Simulation summary

| crystal | space group | case | method | remark | result | experiment |
|---|---|---|---|---|---|---|
| tetragonal Co8Lu3Yb | P-4m2, No. 115 | - | optB88-vdW | 4f moments left out | DOS near E_F (about ±0.4 eV) 1.271 states/eV per atom; spin polarization ratio near the Fermi energy -36.62 %; maximum atom-resolved spin moment 0.881 Bohr magnetons | - |
| rhombohedral AgAlS2 | R3m, No. 160 | - | SCAN | - | theoretical E_gap 2.11 eV | AgAlS2 (chalcopyrite, I-42d): band gap = 3.13 eV |
| rhombohedral BiNaSe2 | R-3m, No. 166 | - | HSE12s | - | theoretical E_gap 1.66 eV | - |
| tetragonal CaF4Mg | I4_1/a, No. 88 | - | HSE06+BSE | - | E_b^exc of the direct-exciton ground state 1.379 eV; E_opt (first bright exciton) 7.990 eV; n at 589 nm including e–h interaction 1.466 | - |
| monoclinic Ge3MoSiW | Cm, No. 8 | -0.5% [100] uniaxial strain | HSE06 | - | theoretical E_gap 0.00 eV | - |
| triclinic In2MgSe6Zn2 | P1, No. 1 | under biaxial strain of +2% in the (100) plane, other dimensions fixed | MACE-MPA-0 (machine-learned potential) | without LO-TO splitting | highest optical phonon frequency at Γ 267 cm⁻¹ | - |
| LaSc2N | R-3m | - | HSE06 | - | lowest optical phonon frequency at Γ (imaginary shown as negative) 19.41 cm⁻¹ | - |
| hexagonal Br2IRb | P6_3/mmc, No. 194 | lattice fixed to that of KIBr2 | DD-RSH-CAM | - | theoretical minimum direct energy gap 4.582 eV | - |
| cubic Pd3Zn | Pm-3m, No. 221 | - | PBEsol | doubtful | DOS near E_F (about ±0.2 eV) 1.018 states/eV per atom | - |
| Al4SbN3 | Cm | - | HSE06 | - | theoretical E_gap 0.00 eV | - |
| orthorhombic O3SnSr | Imma, No. 74 | under +1.5% shear between [010] and [100] | PBEsol | - | lowest optical phonon frequency at Γ (imaginary shown as negative) 77.33 cm⁻¹; average electronic part of the relative permittivity 4.471; isotropically averaged refractive index n(λ → ∞) 2.115 | - |
| TaV2C2 | Immm | - | HSE06 | - | elastic-constant Debye temperature T_D 571.6 K | - |
| orthorhombic Au2In6Pd3Pt | Immm, No. 71 | - | r2SCAN | - | E_form -0.40 eV per atom | - |
| trigonal AsO6PbV | P312, No. 149 | - | r2SCAN+rVV10 | - | volume per atom 12.6 Å³/atom | - |
| trigonal CaGe2YZn2 | P-3m1, No. 164 | - | PET-OMat-S (machine-learned potential) | - | shear modulus (VRH average) 43.13 GPa; polycrystalline Young's modulus (Hill) 104.5 GPa; single-crystal elastic constant C11 155.2 GPa; single-crystal elastic constant C12 37.05 GPa; single-crystal elastic constant C13 34.07 GPa; single-crystal elastic constant C33 66.86 GPa | - |
| rhombohedral Cd4HgSeTe4 | R3m, No. 160 | - | PBEsol | - | shear modulus (VRH average) 14.11 GPa; polycrystalline Young's modulus (Hill) 38.16 GPa; single-crystal elastic constant C11 65.81 GPa; single-crystal elastic constant C12 33.54 GPa; single-crystal elastic constant C13 29.53 GPa; single-crystal elastic constant C33 69.69 GPa | - |
| triclinic Bi4O7 | P-1, No. 2 | (100) biaxial strain, ε = -3% | r2SCAN | - | strain energy per atom 16.56 meV atom⁻¹; ⟨σ_∥⟩ (tension positive) -5.959 GPa | - |
| NbMo4 | R-3m | - | r2SCAN | - | DOS near E_F (about ±0.2 eV) 0.483 states/eV per atom | - |
| tetragonal La2MgNTl | P4/mmm, No. 123 | - | r2SCAN+D3(BJ)-ATM+SOC | - | DOS near E_F (about ±0.4 eV) 0.369 states/eV per atom | - |
| tetragonal In3Sn | I4/mmm, No. 139 | - | LDA | - | mean magnitude of the group velocity on the Fermi surface 12.39 10⁵ m/s | - |
| Zr4Mo4Al3Ga | Amm2 | - | r2SCAN | - | lowest optical phonon frequency at Γ (imaginary shown as negative) 38.75 cm⁻¹ | - |
| cubic AgIrPtSc | F-43m, No. 216 | - | PBEsol | - | E_form -0.39 eV per atom | - |
| Sc2ZrAg3 | P4/mmm | - | r2SCAN+SOC | - | volume per atom 19.9 Å³/atom | - |
| monoclinic HfMo2S8W | C2, No. 5 | - | r2SCAN+rVV10 | - | average of the 3 shortest interatomic distances from the S site 2.439 angstrom | - |
| orthorhombic Mo3Nb2Ta | Cmmm, No. 65 | - | WC | - | DOS near E_F (about ±0.2 eV) 0.669 states/eV per atom | - |
| hexagonal O3PtSr | P6_3mc, No. 186 | - | PBEsol+U | - | single-crystal elastic constant C11 103.0 GPa; single-crystal elastic constant C12 31.89 GPa; single-crystal elastic constant C13 29.86 GPa; single-crystal elastic constant C33 269.8 GPa; single-crystal elastic constant C44 -0.93 GPa | - |
| tetragonal Ca2SiTe4 | I-42m, No. 121 | - | GAM | - | directionally averaged hole effective mass (harmonic mean) 1.726 m_0 | - |
| cubic CoNbSi | F-43m, No. 216 | - | r2SCAN | - | volume per atom 14.6 Å³/atom | - |
| orthorhombic CGe3Hf2Pb2 | Pmm2, No. 25 | - | optB86b-vdW | - | volume per atom 26.0 Å³/atom | - |
| tetragonal MgPd6Y | P4/mmm, No. 123 | - | SOGGA | - | DOS near E_F (about ±0.2 eV) 0.927 states/eV per atom | - |
| orthorhombic InMo3 | Cmmm, No. 65 | lattice fixed to that of Nb3In | r2SCAN | - | mean nearest-neighbour distance 2.807 angstrom; average of the 14 shortest interatomic distances from the Mo site 3.075 angstrom | - |
| Rb2AgAlI6 | Fm-3m | - | HISS | - | theoretical minimum direct energy gap 1.188 eV | - |